Computed values

| crystal | space group | system | method | remark | result | experiment |
|---|---|---|---|---|---|---|
| Nb | Im-3m | (111) surface, 8.5 Å film | PET-MAD-S 1.6 (machine-learned potential) | - | surface energy γ 2.60 J/m2 | Nb (Im-3m): mean surface energy 2.1 J/m² (high temperature, printed temperature unit doubtful) |
| Ruddlesden-Popper Sr2TiO4 | I4/mmm | (001) surface, 18.8 Å film | WC | - | conduction band minimum below the vacuum level 1.61 eV | - |
| tetragonal zirconia | P42/nmc | - | DFT (PBE) | - | unit cell dimension a 3.621 Å; length of lattice vector c 5.283 Å; density 5.908 g/cm³; average distance from each atom to its closest neighbor 2.077 Å; min. internuclear distance 2.077 Å | a = 5.11 Å (tetragonal, face-centred fluorite-type cell), density 6.1 g/cm³ (tetragonal, high-temperature form) |
| cubic ordered Sc0.75Al0.25N | Pm-3m | S replacing N (next to 6 Sc), 1 in 16 | MACE-MPA-0 (machine-learned potential) | - | substitution energy E_sub 1.66 eV | - |
| orthorhombic LaAlRu intermetallic | Imma | - | DFT (PBE) | doubtful: the cell and its end members may not have kept one structure | LaRu2–LaAl2 mixing energy (Fd-3m endmembers as reference) -140.8 meV atom⁻¹ | - |
| rhombohedral GeSb2SeTe3 | R3m | - | WC | doubtful: the gap is so narrow that the bands may be inverted | reciprocal of the direction-averaged inverse hole effective mass 3.660 m₀ | - |
| rhombohedral GeSe | R3m | (11-20) surface, 3.9 Å film | DFT-LDA | doubtful: it includes the strain energy of another functional's geometry | surface energy γ 0.38 J/m2 | - |
| rhombohedral NiClI | R3m | 2D sheet, 1 layer | DFT-LDA | doubtful | E_vac − E_F 4.89 eV | - |
| trigonal Zn4SSeTe2 | P3m1 | - | SevenNet-l3i5 (machine-learned potential) | - | bulk modulus B_0 50 GPa | - |
| monoclinic CdBa3Ge4Si | Cm | - | PET-MAD-S 1.6 (machine-learned potential) | - | formation energy per atom -0.52 eV/atom | - |
| VWSe2S2 | - | 2D sheet | r2SCAN meta-GGA | doubtful | E_vac − E_F 5.72 eV | - |
| hexagonal TaMoS4 (tantalum molybdenum sulfide) | P-6m2 | As replacing S (next to 3 Ta), 1 in 16 | PBE+D3(BJ) | - | near-Fermi-level density of states (DOS, window half-width ≈ 0.4 eV) 0.365 states/eV per atom | - |
| PtCu2 | P21/m | - | DFT-LDA | doubtful: it includes the strain energy of another functional's geometry | formation energy per atom -0.09 eV/atom | - |
| tetragonal ordered GaP0.75As0.25 | P-4m2 | Al replacing Ga (next to 2 As and 2 P), 1 in 16 | DFT (PBE) | doubtful: it includes the strain energy of another functional's geometry | substitution energy E_sub -0.43 eV | - |
| MgMnZn2Cl8 | - | sheet | HSE06 hybrid DFT | - | valence band maximum below the vacuum level 7.97 eV | - |
| triclinic Re3Te2Se2Br | P-1 | - | PET-OMat-S+D3(BJ) (machine-learned potential) | - | minimum optical phonon frequency ω_min at the Γ point (imaginary modes negative) 41.89 cm^-1 | - |